Computed values

the Rh(100) surface carrying 7.0 adsorbed chlorine atoms per nm², with no termination before adsorption (1.15 nm^2 surface supercell) was studied in r²SCAN+rVV10 (remark: its electronic state is in doubt; r2SCAN+rVV10's magnetism here may be an artefact), where its mean net atomic charge (Bader) before modification, surface Rh that gains 2 added Cl neighbours equals -0.04 e, its ⟨q_Bader⟩ after modification, surface Rh coordinated by 2 added Cl equals 0.18 e, its mean Rh–Rh back-bond length before modification, for back bonds that stay intact, surface Rh bonded to 2 of the added Cl equals 2.650 angstrom and its average length of the unbroken Rh–Rh back bonds after surface modification, for surface Rh atoms with 2 added Cl attached equals 2.666 angstrom.
an initially clean α-Al₂O₃(11̄02) slab in which 1.6 oxygen atoms per nm² have each been exchanged for 2 Br (1.22 nm^2 surface supercell) was studied in r²SCAN+rVV10 (remark: a rebuilt layer, which a real surface needn't reach), where its mean net atomic charge (Bader) before modification, surface Al that gains 1 added Br neighbours equals 2.58 e, its ⟨q_Bader⟩ after modification, surface Al coordinated by 1 added Br equals 2.55 e, its average backbond length to O before the modification for surface Al bound to 1 of the added Br (intact backbonds only) equals 1.871 angstrom and its mean bond distance from surface Al carrying 1 added Br to its back-bonded O neighbors, intact bonds, after modification equals 1.882 angstrom.
Within r²SCAN+rVV10, TiO₂-terminated tetragonal SrTiO₃(001), initially clean, with 5.0 HBr nm⁻² adsorbed (1.21 nm^2 surface supercell) (remark: a rebuilt layer, which a real surface needn't reach) is found to have a mean net atomic charge (Bader) before modification, surface Ti that gains 1 added Br neighbours of 2.29 e, a ⟨q_Bader⟩ after modification, surface Ti coordinated by 1 added Br of 2.26 e, an average backbond length to O before the modification for surface Ti bound to 1 of the added Br (intact backbonds only) of 1.923 angstrom and a mean bond distance from surface Ti carrying 1 added Br to its back-bonded O neighbors, intact bonds, after modification of 1.953 angstrom.